First-principles data

Sn(NH2)I (#71); r2SCAN with independent particles and optB86b-vdW's gap, where absorption reaches 1 per μm; absorption onset (α = 1 μm⁻¹) 1.27 eV
Ca2Ag2Sn2Te5 (#164), gap: HSE06, wavelength: 589, thickness: 500; r2SCAN+rVV10 with independent particles and HSE06's gap, where absorption reaches 1 per μm; absorption onset (α = 1 μm⁻¹) 1.38 eV
Li4Ta2O5 (#51); r2SCAN+rVV10 with independent particles and HSE06's gap, where absorption reaches 1 per μm; absorption onset (α = 1 μm⁻¹) 1.77 eV
NaHg2InO4 (C2/m), gap: HSE06, wavelength: 589, thickness: 500; r2SCAN with independent particles and HSE06's gap, where absorption reaches 1 per μm (remark: by direct transitions alone, 0.50 eV above the indirect gap); absorption onset (α = 1 μm⁻¹) 3.16 eV
Tl2Bi2MgTe5 (P3m1), gap: own, wavelength: 589, thickness: 500; r2SCAN with independent particles and r2SCAN's gap, where absorption reaches 1 per μm; absorption onset (α = 1 μm⁻¹) 1.22 eV
KTlTe3 (#9), gap: own, wavelength: 2000, thickness: 500; r2SCAN+rVV10 with independent particles and r2SCAN+rVV10's gap, where absorption reaches 1 per μm (remark: by direct transitions alone, 0.29 eV above the indirect gap); absorption onset (α = 1 μm⁻¹) 1.47 eV
CaLuAgS3 (C2/m), gap: HSE06, wavelength: 589, thickness: 500; PBEsol with independent particles and HSE06's gap, where absorption reaches 1 per μm (remark: by direct transitions alone, 0.81 eV above the indirect gap); absorption onset (α = 1 μm⁻¹) 2.34 eV
alpha-zirconium nitride chloride (#59); r2SCAN+D4 with independent particles and r2SCAN+D4's gap, where absorption reaches 1 per μm; absorption onset (α = 1 μm⁻¹) 2.24 eV
rutile tin dioxide (#136), gap: HSE06, wavelength: 589, thickness: 500; r2SCAN with independent particles and HSE06's gap, where absorption reaches 1 per μm; absorption onset (α = 1 μm⁻¹) 3.62 eV
Li2Ge3ON4 (#29); r2SCAN+rVV10 with independent particles and HSE06's gap, where absorption reaches 1 per μm; absorption onset (α = 1 μm⁻¹) 4.50 eV
β-silver iodide (#186); r2SCAN+rVV10 with independent particles and HSE06's gap, where absorption reaches 1 per μm; absorption onset (α = 1 μm⁻¹) 2.57 eV
Rb4MgMoN4 (#23); r2SCAN with independent particles and HSE06's gap, where absorption reaches 1 per μm (remark: by direct transitions alone, 0.23 eV above the indirect gap); absorption onset (α = 1 μm⁻¹) 3.06 eV
CaIn2S4 (calcium indium sulfide) (#164), gap: own, wavelength: 589, thickness: 500; r2SCAN with independent particles and LDA's gap, where absorption reaches 1 per μm; absorption onset (α = 1 μm⁻¹) 1.39 eV
CsAu3Te2 (#164); r2SCAN+rVV10 with independent particles and HSE06's gap, where absorption reaches 1 per μm (remark: by direct transitions alone, 0.23 eV above the indirect gap); absorption onset (α = 1 μm⁻¹) 2.70 eV
LiMgSb (#186); r2SCAN+rVV10 with independent particles and r2SCAN+rVV10's gap, where absorption reaches 1 per μm (remark: by direct transitions alone, 0.69 eV above the indirect gap); absorption onset (α = 1 μm⁻¹) 2.14 eV
Bi(NH2)S (#71); r2SCAN with independent particles and optB86b-vdW's gap, where absorption reaches 1 per μm; absorption onset (α = 1 μm⁻¹) 1.00 eV
W2O3Cl6 (#35); an independent-particle absorption spectrum (r2SCAN+D4, shifted to HSE06's gap) (remark: by direct transitions alone, 0.08 eV above the indirect gap); absorption onset (α = 1 μm⁻¹) 2.95 eV
Ca3BiSb (#148); r2SCAN with independent particles and r2SCAN's gap, where absorption reaches 1 per μm; absorption onset (α = 1 μm⁻¹) 1.71 eV
SiClF2 (#14); r2SCAN+rVV10 with independent particles and HSE06's gap, where absorption reaches 1 per μm (remark: by direct transitions alone, 0.02 eV above the indirect gap); absorption onset (α = 1 μm⁻¹) 2.92 eV
spinel cadmium indate (#227); r2SCAN with independent particles and HSE06's gap, where absorption reaches 1 per μm (remark: by direct transitions alone, 0.41 eV above the indirect gap); absorption onset (α = 1 μm⁻¹) 2.93 eV
BaCu2O2 (#141); r2SCAN+rVV10 with independent particles and HSE06's gap, where absorption reaches 1 per μm; absorption onset (α = 1 μm⁻¹) 2.77 eV
trigonal lithium hexafluorozirconate, gap: HSE06, wavelength: 410, thickness: 500; r2SCAN with independent particles and HSE06's gap, where absorption reaches 1 per μm (remark: by direct transitions alone, 0.09 eV above the indirect gap); absorption onset (α = 1 μm⁻¹) 9.13 eV
NbBr2F2 (#71); r2SCAN+rVV10 with independent particles and HSE06's gap, where absorption reaches 1 per μm (remark: by direct transitions alone, 0.60 eV above the indirect gap); absorption onset (α = 1 μm⁻¹) 3.46 eV
BaHgTe2 (#141); r2SCAN+rVV10 with independent particles and HSE06's gap, where absorption reaches 1 per μm (remark: by direct transitions alone, 0.29 eV above the indirect gap); absorption onset (α = 1 μm⁻¹) 2.04 eV
cubic CsGeBr3 (Pm-3m); r2SCAN+rVV10 with independent particles and r2SCAN+rVV10's gap, where absorption reaches 1 per μm; absorption onset (α = 1 μm⁻¹) 0.64 eV
K3Sb4O10(BO3) (#2); r2SCAN with independent particles and HSE06's gap, where absorption reaches 1 per μm (remark: by direct transitions alone, 0.73 eV above the indirect gap); absorption onset (α = 1 μm⁻¹) 4.69 eV
Cd2Br5(CN) (#8); r2SCAN+rVV10 with independent particles and HSE06's gap, where absorption reaches 1 per μm (remark: by direct transitions alone, 0.44 eV above the indirect gap); absorption onset (α = 1 μm⁻¹) 3.09 eV
LaOBr3 (#36); r2SCAN+rVV10 with independent particles and HSE06's gap, where absorption reaches 1 per μm (remark: 0.70 eV above the gap); absorption onset (α = 1 μm⁻¹) 3.31 eV
KSiBO4 (#33), gap: HSE06, wavelength: 589, thickness: 500; r2SCAN with independent particles and HSE06's gap, where absorption reaches 1 per μm (remark: 1.25 eV above the gap); absorption onset (α = 1 μm⁻¹) 8.22 eV
KCuTe (P63/mmc); r2SCAN+rVV10 with independent particles and HSE06's gap, where absorption reaches 1 per μm; absorption onset (α = 1 μm⁻¹) 1.77 eV
Na5As2H (#109); r2SCAN with independent particles and r2SCAN's gap, where absorption reaches 1 per μm; absorption onset (α = 1 μm⁻¹) 1.07 eV
TiNbSbO6 (#5); r2SCAN with independent particles and HSE06's gap, where absorption reaches 1 per μm; absorption onset (α = 1 μm⁻¹) 3.37 eV